Calculated properties

| Formula | Space group | Case | Method | Remark | Distance from Pt to Si (the 4th nearest Si) [Å] | Stretching force constant between Pt and Si (the 4th nearest Si) [eV/Å²] |
|---|---|---|---|---|---|---|
| 4H-SiC | P63mc | interstitial Pt, 4H polytype, neutral | DFT (PBEsol) | from a small supercell, whose images affect the defect strongly | 2.49 | 4.7 |